Relaxed structures from a DFT study of interstitial H near the interface of Al2O3 on Al0.25Ga0.75N(0001)

They can include metastable forms and reference structures, such as a clean host or a free molecule. Learned potentials proposed many of the starting structures, and made any amorphous part.

A periodic cell (Al71Ga56H5N75O79, charge +1), relaxed in r2SCAN:
286
Lattice="11.4785 0 0 -0.4415 11.47 0 -0.3357 -0.4538 23.5157" pbc="T T T"
N 3.495 0.893 0.019
N 5.583 3.188 0.027
N 2.53 4.005 0.122
N 7.855 5.505 0.065
N 0.81 10.095 0.075
N 0.359 1.686 0.206
N 8.726 2.405 0.156
N 10.954 4.792 0.162
N 4.721 6.299 0.196
N 6.933 8.596 0.191
N 6.541 0.17 0.318
N 1.742 7.084 0.289
N 3.958 9.333 0.255
N 9.123 10.925 0.338
N 10.048 7.849 0.352
Al 5.179 1.466 0.729
Ga 2.185 2.184 0.733
Ga 7.351 3.725 0.695
Ga 10.477 2.998 0.777
Ga 4.325 4.472 0.766
Ga 1.234 5.258 0.831
Ga 9.574 6.006 0.841
Ga 6.542 6.768 0.791
Ga 2.576 10.63 0.771
Ga 10.964 11.344 0.823
Al 8.287 0.724 0.888
Al 3.494 7.579 0.851
Ga 0.368 8.358 0.873
Ga 8.673 9.101 0.92
Al 5.672 9.842 0.867
N 5.172 1.399 2.671
N 2.154 2.173 2.705
N 10.515 2.97 2.721
N 7.398 3.732 2.688
N 4.316 4.495 2.724
N 6.524 6.802 2.74
N 3.4 7.563 2.736
N 5.663 9.896 2.75
N 2.555 10.672 2.727
N 8.241 0.687 2.764
N 1.242 5.307 2.773
N 9.611 6.017 2.782
N 0.397 8.31 2.806
N 8.726 9.096 2.829
N 10.951 11.375 2.76
Al 6.502 0.188 3.344
Al 3.445 0.937 3.342
Ga 5.637 3.198 3.324
Ga 0.368 1.7 3.367
Ga 8.732 2.478 3.363
Ga 2.552 3.977 3.353
Ga 10.952 4.748 3.393
Ga 7.829 5.505 3.37
Ga 4.752 6.286 3.358
Al 1.687 7.048 3.387
Ga 10.071 7.812 3.397
Ga 6.951 8.584 3.414
Ga 3.871 9.367 3.355
Ga 0.812 10.12 3.407
Ga 9.164 10.898 3.403
N 6.52 0.182 5.243
N 3.406 0.899 5.258
N 0.314 1.724 5.322
N 8.783 2.479 5.319
N 5.644 3.217 5.281
N 2.545 3.978 5.303
N 10.928 4.707 5.349
N 7.809 5.547 5.319
N 4.794 6.316 5.314
N 1.666 7.037 5.282
N 10.036 7.842 5.343
N 3.839 9.388 5.304
N 6.988 8.565 5.362
N 0.827 10.129 5.35
N 9.172 10.843 5.352
Ga 8.283 0.683 5.928
Ga 5.176 1.432 5.905
Ga 7.413 3.734 5.92
Ga 4.32 4.508 5.896
Ga 9.606 6.028 5.924
Al 6.527 6.809 5.913
Ga 3.429 7.583 5.922
Ga 0.35 8.329 5.943
Al 8.733 9.09 5.935
Ga 5.631 9.871 5.918
Al 2.553 10.634 5.93
Ga 11.39 -0.08 5.966
Ga 2.1 2.193 5.951
Al 10.504 2.959 5.953
Ga 1.224 5.256 5.955
N 4.269 4.496 7.838
N 6.529 6.811 7.799
N 8.751 9.103 7.83
N 2.568 10.608 7.83
N -0.056 -0.049 7.924
N 8.284 0.709 7.887
N 5.162 1.447 7.857
N 2.061 2.229 7.932
N 10.498 2.904 7.864
N 7.438 3.7 7.873
N 1.251 5.226 7.931
N 9.617 6.014 7.866
N 3.429 7.624 7.875
N 0.35 8.317 7.892
N 5.582 9.877 7.866
Ga 5.628 3.237 8.441
Ga 4.755 6.301 8.415
Ga 6.959 8.621 8.438
Ga 6.503 0.192 8.502
Ga 3.399 0.921 8.509
Al 0.332 1.69 8.542
Al 8.748 2.45 8.464
Al 2.571 3.973 8.484
Ga 10.907 4.72 8.502
Ga 7.836 5.526 8.458
Ga 1.677 7.05 8.513
Ga 10.058 7.798 8.499
Al 3.855 9.378 8.475
Ga 0.809 10.097 8.537
Ga 9.194 10.89 8.497
N 8.774 2.468 10.35
N 4.759 6.28 10.336
N 5.603 3.272 10.381
N 2.647 3.983 10.401
N 7.803 5.54 10.405
N 10.059 7.769 10.447
N 6.934 8.699 10.374
N 3.851 9.411 10.374
N 9.213 10.893 10.446
N 6.463 0.202 10.467
N 3.374 0.885 10.483
N 0.305 1.685 10.498
N 10.869 4.697 10.476
N 1.685 7.022 10.495
N 0.849 10.047 10.507
Ga 7.406 3.72 10.911
Ga 1.223 5.195 10.907
Ga 6.495 6.867 10.946
Ga 5.131 1.511 11.023
Ga 2.093 2.222 11.048
Al 10.454 2.931 11.04
Al 4.38 4.564 10.983
Ga 3.486 7.596 10.975
Ga 8.743 9.116 10.979
Al 5.591 9.907 10.992
Ga 8.278 0.687 11.067
Ga 9.534 6.017 11.133
Ga 0.336 8.259 11.141
Al 2.552 10.597 11.115
Ga -0.062 -0.181 11.178
H 8.307 0.705 12.604
O 4.731 4.762 12.748
O 1.103 4.963 12.748
O 6.563 7.343 12.718
O 5.32 9.903 12.735
O 7.354 3.391 12.754
O 3.841 7.47 12.787
O 9.047 8.986 12.809
O 4.761 2.016 12.85
O 10.414 2.962 12.875
O 2.581 10.783 12.917
O 1.904 2.396 12.984
O 8.973 6.135 12.96
O -0.254 10.726 12.993
O 0.219 7.881 13.051
Al 8.118 7.679 13.52
Al 5.7 3.397 13.61
Al 0.551 3.471 13.64
Al 5.285 8.287 13.689
Al 8.77 2.853 13.751
Al 3.969 6.02 13.805
Al 0.82 6.373 13.79
Al 4.161 10.735 13.841
Al 10.559 9.207 13.915
Al 3.353 2.148 13.983
Al 1.143 11.148 14.186
O 8.699 1.295 14.643
O -0.406 5.479 14.681
Al 9.298 5.713 14.688
O 2.387 6.155 14.666
O 6.936 8.569 14.746
O 5.546 0.4 14.825
O 4.156 3.534 14.843
O 5.088 6.759 14.918
O 9.542 7.606 14.946
O 4.221 9.301 14.873
O 3.103 0.684 15.005
O 0.446 0.83 15.02
O 6.698 2.922 15.073
O 9.047 3.981 15.052
O 9.461 10.185 15.122
Al 10.181 0.438 15.237
O 0.716 9.658 15.152
Al 7.04 1.102 15.438
O 0.816 3.378 15.389
O 7.538 5.864 15.519
Al 7.954 9.578 15.823
Al 6.484 7.234 15.995
Al 7.493 4.144 16.16
Al -0.143 4.761 16.339
Al 4.507 0.757 16.361
Al 2.349 6.33 16.439
O 7.247 11.037 16.415
Al 0.56 1.932 16.537
Al 4.366 3.864 16.586
Al 4.01 9.029 16.565
O 2.499 8.086 16.747
O 10.345 1.224 16.783
Al 9.577 7.518 16.767
Al 0.969 9.088 16.79
O 6.142 1.369 17.041
O 9.713 5.774 16.993
O 0.758 6.092 16.964
O 7.962 8.21 16.977
O 3.809 2.276 17.13
O 5.95 4.432 17.23
O 5.305 7.95 17.22
O 3.297 5.117 17.303
O 3.95 10.665 17.304
O 10.793 8.671 17.356
O -0.249 3.407 17.542
O 8.481 3.615 17.618
Al 7.146 0.318 17.939
Al 9.63 2.323 17.927
O 1.508 1.333 17.981
O 1.557 9.806 18.362
Al 9.065 5.054 18.528
O 8.493 1.097 18.657
Al 3.251 2.244 18.805
Al 5.088 7.601 18.949
Al 10.267 9.226 19.014
Al 1.525 -0.074 19.095
Al 5.89 4.556 19.059
O 5.887 10.742 19.104
O 2.089 3.602 19.202
Al 2.949 5.215 19.248
O 9.547 7.327 19.156
O 8.674 10.05 19.244
Al 4.074 10.587 19.218
O -0.631 10.929 19.182
Al 0.264 3.392 19.33
O 4.672 5.938 19.312
O 3.755 8.744 19.263
O 1.716 6.559 19.407
O 3.384 0.536 19.464
O 10.553 2.077 19.485
O 4.774 3.212 19.524
O 10.64 4.917 19.451
Al 1.962 8.371 19.528
Al 9.847 0.395 19.585
O 7.562 5.123 19.551
H 8.671 7.265 19.582
Al -0.125 6.569 19.782
O 6.547 8.029 19.785
Al 7.09 9.659 19.751
O 0.136 8.404 19.94
O 1.578 -0.335 21.023
O 6.725 2.023 21.202
O 0.538 3.565 21.211
O 3.066 5.029 21.174
O 3.981 10.545 21.19
O 9.299 0.534 21.307
O 2.055 8.603 21.349
O 3.399 2.209 21.425
Al 5.224 2.86 21.42
O 5.815 4.694 21.398
O 8.953 3.777 21.474
Al 7.604 5.044 21.547
O 10.836 6.27 21.507
O 7.229 9.691 21.517
Al 3.177 0.387 21.56
O 8.045 6.856 21.58
O 4.842 7.575 21.58
O 10.036 9.198 21.619
Al 0.492 9.534 21.654
Al 8.336 2.042 21.781
Al 2.237 3.563 21.759
Al 10.599 4.455 21.799
Al 4.481 5.824 21.845
Al 6.635 8.005 21.778
Al 3.679 8.935 21.91
Al 8.756 10.399 22.04
Al 9.655 7.465 22.055
H 0.012 1.207 22.7
H 6.234 -0.304 22.808
H 1.369 6.648 22.784

A periodic cell (Al71Ga56H5N75O79, net moment 1 μB), relaxed in r2SCAN:
286
Lattice="11.4785 0 0 -0.4415 11.47 0 -0.3357 -0.4538 23.5157" pbc="T T T"
N 3.493 0.885 0.01
N 5.578 3.176 0.02
N 7.856 5.511 0.003
N 8.725 2.393 0.145
N 2.53 3.999 0.119
N 10.957 4.793 0.107
N 0.8 10.094 0.059
N 0.358 1.683 0.19
N 4.707 6.294 0.19
N 6.929 8.586 0.16
N 6.536 0.162 0.31
N 1.736 7.082 0.271
N 10.029 7.841 0.309
N 3.947 9.331 0.253
N 9.112 10.923 0.326
Al 5.172 1.458 0.73
Ga 2.181 2.178 0.73
Ga 7.349 3.712 0.682
Ga 10.481 3.002 0.754
Ga 4.32 4.462 0.767
Ga 1.226 5.254 0.812
Ga 9.583 5.99 0.806
Ga 6.53 6.754 0.772
Al 3.483 7.574 0.849
Ga 2.564 10.63 0.772
Ga 10.959 11.346 0.814
Al 8.281 0.719 0.887
Ga 0.365 8.357 0.862
Ga 8.671 9.101 0.906
Al 5.66 9.84 0.864
N 5.17 1.392 2.667
N 2.152 2.168 2.7
N 10.514 2.969 2.701
N 7.396 3.732 2.668
N 4.314 4.49 2.719
N 9.607 6.013 2.75
N 6.522 6.797 2.717
N 3.394 7.559 2.73
N 5.661 9.889 2.741
N 2.55 10.669 2.724
N 8.235 0.684 2.759
N 1.237 5.305 2.758
N 0.389 8.306 2.791
N 8.721 9.09 2.811
N 10.944 11.372 2.751
Al 6.5 0.183 3.344
Al 3.442 0.933 3.342
Ga 5.637 3.195 3.32
Ga 2.546 3.975 3.348
Ga 0.364 1.699 3.361
Ga 8.733 2.478 3.355
Ga 10.947 4.745 3.384
Ga 7.829 5.503 3.36
Ga 4.75 6.282 3.354
Al 1.681 7.044 3.38
Ga 10.065 7.804 3.389
Ga 6.95 8.576 3.409
Ga 3.867 9.363 3.354
Ga 0.804 10.117 3.404
Ga 9.16 10.893 3.4
N 6.52 0.175 5.241
N 3.405 0.894 5.256
N 0.311 1.721 5.317
N 8.783 2.475 5.312
N 5.646 3.212 5.276
N 2.545 3.976 5.298
N 10.925 4.705 5.341
N 7.809 5.544 5.31
N 4.797 6.314 5.308
N 1.664 7.035 5.274
N 10.033 7.837 5.335
N 3.839 9.386 5.301
N 0.825 10.126 5.347
N 9.17 10.835 5.348
N 6.989 8.558 5.356
Ga 8.283 0.68 5.929
Ga 5.176 1.428 5.906
Ga 2.098 2.191 5.949
Ga 7.415 3.732 5.921
Ga 4.321 4.505 5.893
Ga 9.605 6.024 5.926
Al 6.529 6.804 5.914
Ga 3.428 7.579 5.92
Ga 0.347 8.325 5.943
Al 8.733 9.084 5.936
Ga 5.632 9.866 5.92
Al 2.551 10.631 5.929
Ga 11.388 -0.083 5.966
Al 10.503 2.957 5.951
Ga 1.222 5.253 5.954
N 4.272 4.494 7.835
N 6.534 6.806 7.8
N 8.753 9.097 7.831
N 2.569 10.605 7.829
N -0.057 -0.051 7.925
N 8.285 0.705 7.889
N 5.162 1.445 7.857
N 2.059 2.227 7.929
N 10.498 2.902 7.862
N 7.441 3.698 7.875
N 1.253 5.224 7.931
N 9.619 6.011 7.868
N 3.433 7.623 7.874
N 0.348 8.315 7.892
N 5.585 9.874 7.869
Ga 5.63 3.235 8.443
Ga 4.758 6.298 8.416
Ga 6.963 8.616 8.444
Ga 6.503 0.191 8.506
Ga 3.398 0.92 8.513
Al 0.331 1.689 8.544
Al 8.75 2.447 8.467
Al 2.574 3.969 8.482
Ga 10.909 4.717 8.508
Ga 7.841 5.522 8.471
Ga 1.679 7.051 8.512
Ga 10.058 7.792 8.511
Al 3.856 9.377 8.476
Ga 0.809 10.094 8.54
Ga 9.195 10.884 8.503
N 4.768 6.279 10.338
N 8.778 2.464 10.354
N 5.607 3.27 10.383
N 2.656 3.979 10.396
N 7.814 5.535 10.422
N 6.939 8.694 10.381
N 3.856 9.413 10.376
N 6.463 0.202 10.472
N 3.372 0.887 10.488
N 0.304 1.683 10.497
N 10.876 4.694 10.484
N 1.692 7.027 10.492
N 10.062 7.759 10.461
N 0.853 10.046 10.51
N 9.215 10.882 10.453
Ga 7.409 3.714 10.919
Ga 1.235 5.196 10.893
Ga 5.127 1.513 11.032
Al 10.459 2.929 11.045
Al 4.385 4.563 10.985
Ga 6.504 6.861 10.958
Ga 3.493 7.595 10.978
Ga 8.748 9.106 11
Al 5.598 9.904 10.989
Ga 8.281 0.682 11.068
Ga 2.088 2.226 11.058
Ga 0.34 8.257 11.146
Al 2.554 10.599 11.117
Ga -0.059 -0.182 11.183
Ga 9.542 6.007 11.172
H 8.312 0.695 12.604
O 4.743 4.766 12.748
O 1.156 4.983 12.731
O 6.593 7.328 12.732
O 5.345 9.89 12.733
O 7.346 3.374 12.761
O 3.864 7.468 12.788
O 9.06 8.963 12.831
O 4.744 2.028 12.859
O 10.414 2.973 12.879
O 2.595 10.788 12.92
O 1.879 2.415 12.989
O 9 6.106 13.014
O -0.247 10.728 12.996
O 0.227 7.882 13.061
Al 5.697 3.399 13.62
Al 8.151 7.644 13.553
Al 8.772 2.854 13.748
Al 0.532 3.537 13.658
Al 5.315 8.273 13.693
Al 3.977 6.018 13.809
Al 0.831 6.374 13.781
Al 4.178 10.718 13.824
Al 10.571 9.201 13.937
Al 3.328 2.174 13.987
Al 1.142 11.166 14.187
O 8.683 1.287 14.63
O -0.369 5.387 14.626
O 2.393 6.168 14.667
O 5.536 0.394 14.816
O 4.138 3.562 14.841
Al 9.329 5.703 14.788
O 6.955 8.55 14.761
O 5.092 6.757 14.928
O 4.239 9.294 14.866
O 3.083 0.713 15.014
O 0.43 0.814 15.046
O 9.571 7.598 15.001
O 6.673 2.919 15.096
O 9.031 3.95 15.067
O 0.747 9.667 15.137
O 9.473 10.188 15.126
Al 10.162 0.443 15.25
Al 7.033 1.091 15.428
O 0.856 3.36 15.398
O 7.523 5.847 15.544
Al 7.991 9.542 15.839
Al 6.496 7.226 16.009
Al 7.497 4.135 16.186
Al 4.496 0.758 16.347
Al -0.116 4.737 16.329
Al 2.347 6.344 16.434
O 7.254 11.009 16.405
Al 0.549 1.927 16.54
Al 4.358 3.874 16.582
Al 4.019 9.027 16.553
O 2.504 8.097 16.744
O 10.308 1.26 16.784
O 9.747 5.696 16.845
Al 0.985 9.115 16.776
O 0.749 6.104 16.941
Al 9.614 7.472 16.897
O 6.138 1.345 17.034
O 7.968 8.181 17
O 3.816 2.28 17.126
O 5.937 4.427 17.246
O 5.305 7.949 17.228
O 3.288 5.128 17.3
O 10.806 8.737 17.314
O 3.942 10.661 17.292
O -0.227 3.398 17.54
O 8.477 3.693 17.683
Al 7.15 0.295 17.921
Al 9.608 2.373 17.943
O 1.505 1.332 17.985
O 1.561 9.811 18.365
Al 9.1 5.217 18.547
O 8.479 1.097 18.649
Al 3.263 2.241 18.8
O 9.664 7.095 18.926
Al 5.056 7.586 18.943
Al 10.284 9.217 18.971
Al 1.522 -0.072 19.094
Al 5.881 4.541 19.062
O 5.89 10.71 19.082
O 2.101 3.596 19.187
Al 2.923 5.22 19.237
O 8.684 10.009 19.207
Al 4.069 10.577 19.202
O -0.631 10.924 19.171
Al 0.282 3.348 19.32
O 4.655 5.924 19.321
O 3.74 8.738 19.261
O 1.699 6.568 19.37
O 3.393 0.533 19.458
O 10.552 2.055 19.475
O 4.78 3.188 19.527
O 10.657 4.833 19.488
Al 1.94 8.37 19.52
Al 9.846 0.389 19.553
O 7.538 5.131 19.613
Al -0.171 6.562 19.669
Al 7.102 9.622 19.706
O 6.504 8.009 19.814
O 0.108 8.414 19.94
H 8.066 6.93 20.438
O 1.576 -0.323 21.013
O 6.741 2.078 21.2
O 0.55 3.502 21.206
O 3.029 5.032 21.165
O 3.978 10.539 21.185
O 9.291 0.516 21.278
O 2.033 8.608 21.337
O 3.397 2.203 21.422
Al 5.203 2.844 21.422
O 5.763 4.675 21.41
O 10.841 6.273 21.448
O 8.069 6.896 21.43
O 8.967 3.728 21.459
Al 7.558 4.879 21.541
O 7.221 9.698 21.481
Al 3.175 0.385 21.556
O 4.791 7.575 21.581
O 10.031 9.221 21.607
Al 0.483 9.552 21.636
Al 10.614 4.447 21.716
Al 8.353 2.013 21.772
Al 2.232 3.55 21.761
Al 4.443 5.817 21.843
Al 6.539 8.07 21.783
Al 3.642 8.943 21.912
Al 9.748 7.498 22.028
Al 8.743 10.402 22.032
H 0.021 1.206 22.683
H 6.223 -0.307 22.8
H 1.366 6.646 22.766

A periodic cell (Al71Ga56H5N75O79, charge -1), relaxed in r2SCAN:
286
Lattice="11.4785 0 0 -0.4415 11.47 0 -0.3357 -0.4538 23.5157" pbc="T T T"
N 3.499 0.909 0.026
N 5.572 3.204 0.07
N 2.532 4.018 0.14
N 10.945 4.814 0.085
N 7.838 5.513 0.081
N 0.827 10.127 0.109
N 0.355 1.703 0.204
N 8.716 2.419 0.163
N 4.704 6.312 0.214
N 6.915 8.626 0.167
N 6.532 0.187 0.321
N 1.726 7.101 0.277
N 10.036 7.874 0.294
N 3.939 9.342 0.253
N 9.104 10.957 0.361
Al 5.174 1.482 0.736
Ga 2.183 2.194 0.726
Ga 10.47 3.034 0.737
Ga 7.347 3.742 0.695
Ga 4.321 4.489 0.782
Ga 1.206 5.271 0.791
Ga 9.575 6.031 0.778
Ga 6.538 6.793 0.769
Al 3.477 7.593 0.846
Ga 0.344 8.378 0.843
Al 5.658 9.856 0.848
Ga 2.579 10.649 0.775
Ga 10.958 11.36 0.819
Al 8.273 0.747 0.894
Ga 8.663 9.113 0.885
N 5.167 1.41 2.685
N 2.149 2.184 2.708
N 10.51 2.989 2.703
N 7.393 3.744 2.7
N 4.31 4.509 2.743
N 6.517 6.82 2.733
N 3.39 7.576 2.737
N 5.655 9.91 2.744
N 2.555 10.687 2.74
N 8.23 0.703 2.774
N 1.231 5.321 2.754
N 9.609 6.034 2.751
N 0.386 8.323 2.793
N 8.719 9.107 2.811
N 10.944 11.391 2.764
Al 6.495 0.199 3.345
Al 3.44 0.95 3.345
Ga 5.635 3.21 3.325
Ga 2.539 3.994 3.341
Ga 7.83 5.524 3.348
Ga 0.359 1.718 3.354
Ga 8.732 2.495 3.356
Ga 10.942 4.766 3.372
Ga 4.749 6.303 3.352
Al 1.674 7.06 3.371
Ga 10.062 7.823 3.375
Ga 6.947 8.598 3.401
Ga 3.867 9.379 3.35
Ga 0.806 10.13 3.394
Ga 9.156 10.907 3.389
N 6.516 0.189 5.248
N 3.402 0.909 5.263
N 0.308 1.735 5.317
N 8.781 2.488 5.32
N 5.641 3.224 5.286
N 2.539 3.989 5.299
N 10.922 4.718 5.339
N 7.807 5.558 5.31
N 4.793 6.327 5.313
N 1.661 7.047 5.273
N 10.029 7.85 5.332
N 3.838 9.398 5.305
N 0.823 10.138 5.345
N 9.167 10.849 5.348
N 6.985 8.574 5.357
Ga 8.281 0.691 5.928
Ga 5.173 1.44 5.909
Ga 2.095 2.203 5.946
Al 10.502 2.97 5.949
Ga 7.412 3.747 5.917
Ga 4.316 4.518 5.889
Ga 1.218 5.266 5.948
Ga 9.601 6.037 5.919
Al 6.528 6.818 5.91
Ga 3.426 7.591 5.917
Ga 0.342 8.338 5.934
Al 8.73 9.097 5.931
Ga 5.631 9.878 5.92
Al 2.549 10.642 5.928
Ga 11.385 -0.071 5.958
N 4.27 4.502 7.832
N 6.533 6.815 7.801
N 8.749 9.104 7.829
N 2.567 10.612 7.829
N -0.06 -0.045 7.918
N 8.284 0.713 7.89
N 5.16 1.45 7.861
N 2.058 2.232 7.924
N 10.498 2.912 7.861
N 7.437 3.707 7.872
N 1.252 5.231 7.926
N 9.614 6.018 7.864
N 3.434 7.63 7.871
N 0.345 8.322 7.883
N 5.584 9.883 7.869
Ga 5.626 3.241 8.445
Ga 4.758 6.304 8.42
Ga 6.502 0.197 8.514
Ga 3.394 0.926 8.519
Al 0.332 1.693 8.543
Al 8.747 2.457 8.465
Al 2.574 3.973 8.479
Ga 10.907 4.728 8.506
Ga 7.837 5.529 8.475
Ga 1.679 7.061 8.504
Ga 10.055 7.8 8.507
Ga 6.96 8.625 8.451
Al 3.857 9.384 8.478
Ga 0.806 10.101 8.538
Ga 9.194 10.889 8.505
N 8.777 2.475 10.347
N 4.767 6.278 10.34
N 5.6 3.268 10.381
N 2.659 3.976 10.385
N 7.807 5.536 10.424
N 6.932 8.703 10.386
N 3.857 9.418 10.374
N 6.464 0.208 10.478
N 3.365 0.888 10.488
N 0.305 1.68 10.489
N 10.88 4.701 10.478
N 1.695 7.035 10.474
N 10.059 7.762 10.452
N 0.848 10.046 10.501
N 9.214 10.884 10.451
Ga 7.399 3.713 10.932
Ga 1.244 5.203 10.88
Ga 5.12 1.512 11.045
Al 10.464 2.931 11.038
Al 4.384 4.56 10.996
Ga 6.5 6.868 10.975
Ga 3.495 7.601 10.98
Ga 8.744 9.107 11.012
Al 5.59 9.913 11.018
Ga 8.286 0.691 11.068
Ga 2.083 2.229 11.078
Ga 0.338 8.257 11.145
Al 2.549 10.596 11.124
Ga -0.06 -0.186 11.198
Ga 9.54 6.012 11.177
H 8.351 0.718 12.602
O 1.227 4.99 12.703
O 6.591 7.35 12.738
O 7.314 3.317 12.757
O 4.751 4.75 12.757
O 3.875 7.476 12.78
O 9.06 8.946 12.826
O 5.317 9.923 12.757
O 4.717 1.998 12.864
O 10.415 2.963 12.854
O 2.574 10.759 12.912
O 1.861 2.416 12.992
O 8.999 6.098 12.996
O 0.239 7.86 13.037
O -0.246 10.712 12.995
Al 8.154 7.631 13.578
Al 8.768 2.797 13.714
Al 5.677 3.352 13.652
Al 0.509 3.589 13.67
Al 5.315 8.304 13.721
Al 3.997 6.027 13.801
Al 0.861 6.365 13.77
Al 4.135 10.756 13.878
Al 3.297 2.142 14.01
Al 10.568 9.166 13.964
Al 1.125 11.132 14.212
O -0.338 5.281 14.517
O 8.688 1.267 14.635
O 2.418 6.174 14.653
O 4.113 3.531 14.845
Al 9.35 5.666 14.779
O 6.968 8.552 14.778
O 5.547 0.399 14.863
O 5.093 6.775 14.925
O 4.225 9.303 14.888
O 3.098 0.643 14.988
O 8.984 3.924 14.99
O 9.616 7.593 14.965
O 0.42 0.767 15.103
O 6.639 2.882 15.132
O 0.723 9.614 15.134
O 9.488 10.17 15.119
Al 10.138 0.422 15.308
O 0.868 3.324 15.4
Al 7.058 1.055 15.508
O 7.507 5.848 15.488
Al 8.033 9.512 15.872
Al 6.501 7.221 16.027
Al 7.489 4.142 16.147
Al -0.097 4.733 16.297
Al 4.584 0.727 16.436
Al 2.361 6.368 16.421
O 7.328 11.01 16.375
Al 0.544 1.911 16.576
Al 4.341 3.858 16.585
Al 4.007 9.03 16.582
O 9.777 5.629 16.652
O 10.285 1.28 16.825
O 0.726 6.17 16.812
O 2.486 8.112 16.762
Al 0.929 9.102 16.805
Al 9.672 7.401 16.904
O 7.994 8.118 16.998
O 6.212 1.223 17.136
O 3.848 2.25 17.152
O 5.919 4.435 17.22
O 5.288 7.935 17.233
O 3.251 5.112 17.285
O 10.729 8.792 17.335
O 3.931 10.64 17.337
O -0.188 3.428 17.551
O 8.496 3.754 17.617
Al 7.346 0.176 18.022
O 1.484 1.298 18.019
Al 9.608 2.444 17.961
O 1.501 9.818 18.377
Al 9.082 5.193 18.564
O 8.405 1.366 18.743
O 9.771 6.86 18.708
O 8.489 10.447 18.74
Al 3.328 2.227 18.85
Al 5.892 4.552 19.039
Al 5.037 7.597 18.964
Al 10.13 9.275 19.002
Al 1.465 -0.091 19.143
O 5.952 10.576 19.101
O 2.138 3.578 19.212
Al 2.919 5.226 19.247
Al 4.156 10.561 19.249
Al 0.322 3.335 19.342
O 4.636 5.917 19.306
O 1.663 6.55 19.346
O 3.696 8.728 19.294
O -0.705 10.919 19.336
O 3.434 0.525 19.5
Al 9.776 0.484 19.534
O 10.597 2.068 19.471
O 4.811 3.197 19.544
Al 1.878 8.373 19.526
O 10.646 4.755 19.575
O 7.524 5.089 19.586
Al 7.337 9.462 19.612
Al -0.206 6.553 19.67
O 6.48 7.97 19.81
O 0.036 8.397 19.914
H 8.905 8.552 19.882
O 1.597 -0.313 21.046
O 0.565 3.498 21.24
O 3.031 5.051 21.185
O 3.995 10.529 21.225
O 9.273 0.556 21.29
O 6.669 1.963 21.281
O 1.998 8.604 21.349
O 3.415 2.223 21.443
Al 5.218 2.871 21.434
O 10.779 6.305 21.435
O 7.34 9.657 21.425
Al 3.207 0.389 21.542
O 8.905 3.76 21.484
O 5.781 4.686 21.45
Al 7.579 5.056 21.518
Al 10.581 4.464 21.643
O 8.003 6.838 21.624
O 4.803 7.567 21.601
Al 6.624 8.019 21.713
Al 0.461 9.57 21.667
Al 8.301 2.042 21.771
Al 2.242 3.563 21.775
O 10.103 9.298 21.756
Al 4.459 5.825 21.858
Al 3.64 8.92 21.893
Al 9.616 7.527 21.954
Al 8.767 10.442 22.057
H 0.019 1.226 22.697
H 6.223 -0.271 22.81
H 1.353 6.671 22.772
